Simulation summary

## ZrGa2-type TiAl₂
HSE06 results
mean density of states in a window of roughly ±0.4 eV centred on E_F: 0.330 states/eV per atom

## NiAu₃As₈ (R-3), neutral missing Au atom, 24-atom supercell
SCAN+rVV10 results
mean density of states in a window of roughly ±0.4 eV centred on E_F: 0.376 states/eV per atom

## GdNiZn (P31m)
PBEsol results
mean density of states in a window of roughly ±0.4 eV centred on E_F: 0.721 states/eV per atom
spin polarization near the Fermi level: -3.22 %
largest single-site spin moment (m_max): 6.982 Bohr magnetons

## Mn2CoNi3Au2N (Fmm2)
LDA results
mean density of states in a window of roughly ±0.4 eV centred on E_F: 0.832 states/eV per atom
spin polarization near the Fermi level: -16.14 %
largest single-site spin moment (m_max): 2.943 Bohr magnetons

## Pd₃NiGa₄ (R3)
AM05 results
mean density of states in a window of roughly ±0.4 eV centred on E_F: 0.321 states/eV per atom

## Zr₄FeGa (P4/mcc), neutral C interstitial defect, 24-atom supercell
LDA results
mean density of states in a window of roughly ±0.4 eV centred on E_F: 1.128 states/eV per atom

## Sc14HfTi (Amm2), neutral Hf interstitial, 32-atom cell
r2SCAN results
mean density of states in a window of roughly ±0.4 eV centred on E_F: 1.379 states/eV per atom

## CaPt₃B (P-6m2), B-site N, 1 in every 6 substituted
vdW-DF3-opt2 results
mean density of states in a window of roughly ±0.4 eV centred on E_F: 0.307 states/eV per atom

## A15 V₃Ni
HSE06 results
mean density of states in a window of roughly ±0.4 eV centred on E_F: 0.847 states/eV per atom

## Zr₃SiO (Cmcm), Zr-site Pb (site 2 of 2), 16.7% Pb doping
TM results
mean density of states in a window of roughly ±0.4 eV centred on E_F: 0.540 states/eV per atom

## Heusler MnCo₂Si (Fm-3m), Co-site Ta, 1 in every 16 substituted
HISS results
mean density of states in a window of roughly ±0.4 eV centred on E_F: 0.240 states/eV per atom
M_tot per cell: 42 Bohr magnetons
largest single-site spin moment (m_max): 3.679 Bohr magnetons

## K₂NbRuO₆ (Fm-3m)
mBEEF results
mean density of states in a window of roughly ±0.4 eV centred on E_F: 0.505 states/eV per atom